Computed values

Fe5PtPd3Ni (P4mm, tetragonal), (110) facet, slab thickness = 5.6 Å by HSE03 → workfunction 4.47 eV
MoSiC2 (R3m, rhombohedral), (11-20) facet, slab thickness = 6.2 Å by GGA-PBEsol → workfunction 4.68 eV
CaY4Rh5 (P4/mmm), (101) surface, 10.0 Å film by DFT-LDA → workfunction 3.46 eV
YHfPt4Ga2 (P-6m2, hexagonal), (11-20) facet, slab thickness = 8.6 Å by r²SCAN → workfunction 4.31 eV
L12 TaRh3, (111) facet, slab thickness = 13.3 Å by HSE → workfunction 4.82 eV
TlSe-type InGaSe2, (100) facet, slab thickness = 12.1 Å by r2SCAN+D3(BJ)-ATM → workfunction 5.16 eV
Ru3CuAl2 (P-3m1), (11-20) surface, 6.3 Å film by HISS → workfunction 4.66 eV
TiVAl2, slab model of the (100) surface, thickness ≈ 8 Å, indexed as {110} in the underlying tetragonal cell, Ga substituted for the outermost Al by HSE → workfunction 4.19 eV
Pd3Se (Cmcm, orthorhombic), (100) facet, slab thickness = 3.8 Å by optB88-vdW → workfunction 4.74 eV
VW2Cr3 (P4/mmm, tetragonal), (101) facet, slab thickness = 11.2 Å by HISS → workfunction 3.94 eV
ZrPt4Pd (Cmcm), (010) surface, 11.9 Å film by DFT-LDA → workfunction 4.84 eV
Hf3Zn2In, (101) film, about 12 Å thick ({301} on the underlying tetragonal axes) by r²SCAN → workfunction 4.07 eV
CoNiCuAl3 (P4mm, tetragonal), (110) facet, slab thickness = 6.1 Å by HSE (remark: doubtful) → workfunction 4.74 eV
Cu2HgGeS2Se2 (Fmm2, orthorhombic), (110) facet, slab thickness = 8.4 Å by DFT-LDA → workfunction 5.54 eV
SmTl3 (Pm-3m, cubic), (111) facet, slab thickness = 5.5 Å by GGA-PBEsol → workfunction 3.50 eV
Ti2FeIn (P4/mmm, tetragonal), (110) facet, slab thickness = 4.1 Å by DFT-LDA → workfunction 4.46 eV